Computed values

r²SCAN gives the (O_N–H_i) defect complex in sinoite (disilicon dinitride oxide) (charge 0, atom: O with 2 Si at 1.63 Å, part of the defect) a Bader charge of O (ground state) of -1.62 e and a change in the Bader charge of O (from the perfect crystal) of 0.02 e. r²SCAN predicts that diffusion of interstitial O in rhodium silicide (space group Pnma, #62) (at the highest saddle for diffusion along [010], O next to 2 Si) has a Bader charge of O of -1.59 e and a Bader volume of O of 9.8 Å³. r2SCAN on r2SCAN+rVV10 geometries predicts that an O atom (in OH; bonded to H, and to 2 Ru of the surface) of the adsorbed product of the step H2O → OH* + H* (H2O dissociates at a bond to H) on (2×2)-O/Ru(0001) (0.25 ML, hcp hollow) (coverage 0.99 per nm²) (remark: the product may have lower forms) has a Bader charge of O (ground state) of -1.08 e, a Bader charge of O (with the core hole, counting its charge) of -0.79 e and an adsorbate's gain of Bader electrons with the core hole (which overstates the charge transfer) of 0.53. r²SCAN gives interstitial H next to interstitial H in alpha-SnO (space group P4/nmm) (charge 0) a Bader charge of O (mean over 4 atoms 2.5 Å from the defect's centre) of -1.31 e, a Bader charge of Sn (mean over 5 atoms 2.7 Å from the defect's centre) of 1.34 e, a Bader charge of Sn (one atom 2.8 Å from the defect's centre) of 1.31 e, a Bader charge of O (mean over 4 atoms 4.2 Å from the defect's centre) of -1.32 e and a Bader charge of Sn (mean over 2 atoms 4.7 Å from the defect's centre) of 1.32 e.